When tetragonal WSi2 in I4/mmm, No. 139 (C11b structure, [001] tension at a constant hydrostatic pressure of 8 GPa, other stress components relaxed, stress and strain relative to the hydrostatic state) is calculated with r²SCAN, the H(ε = 1%) − H(ε = 0) in tension is 2.4 meV atom⁻¹, the H(ε = 2.5%) − H(ε = 0) in tension is 14.3 meV atom⁻¹, the H(ε = 5%) − H(ε = 0) in tension is 52.8 meV atom⁻¹ and the H(ε = 7.5%) − H(ε = 0) in tension is 109.8 meV atom⁻¹.
When hexagonal AlN in P63mc, No. 186 (B4 phase, fixed isotropic pressure 4 GPa, shear plane (0001), shear direction [1-100], all other stresses relaxed, hydrostatic state as the reference for stress and strain) is calculated with r²SCAN, the strain enthalpy ΔH at shear strain γ = 21% is 154.3 meV atom⁻¹, the strain enthalpy ΔH at shear strain γ = 24.5% is 201.0 meV atom⁻¹, the strain enthalpy ΔH at shear strain γ = 28% is 249.6 meV atom⁻¹ and the strain enthalpy ΔH at shear strain γ = 31.5% is 297.6 meV atom⁻¹.
When tetragonal MoSi2 in I4/mmm, No. 139 (C11b structure, [001] tension at a constant hydrostatic pressure of 4 GPa, other stress components relaxed, stress and strain relative to the hydrostatic state) is calculated with r²SCAN, the H(ε = 1%) − H(ε = 0) in tension is 2.1 meV atom⁻¹, the H(ε = 2.5%) − H(ε = 0) in tension is 12.7 meV atom⁻¹, the H(ε = 5%) − H(ε = 0) in tension is 47.2 meV atom⁻¹, the H(ε = 7.5%) − H(ε = 0) in tension is 98.6 meV atom⁻¹ and the H(ε = 10%) − H(ε = 0) in tension is 161.9 meV atom⁻¹.
When cubic GaAs in F-43m, No. 216 (pulled along [100] under a steady isostatic pressure of 4 GPa, otherwise free to deform, stress and strain zeroed after pressurization) is calculated with r²SCAN, the H(ε = 1%) − H(ε = 0) in tension is 0.6 meV atom⁻¹, the H(ε = 2.5%) − H(ε = 0) in tension is 3.9 meV atom⁻¹, the H(ε = 5%) − H(ε = 0) in tension is 15.7 meV atom⁻¹, the H(ε = 7.5%) − H(ε = 0) in tension is 35.9 meV atom⁻¹, the H(ε = 10%) − H(ε = 0) in tension is 64.2 meV atom⁻¹ and the H(ε = 12.5%) − H(ε = 0) in tension is 100.6 meV atom⁻¹.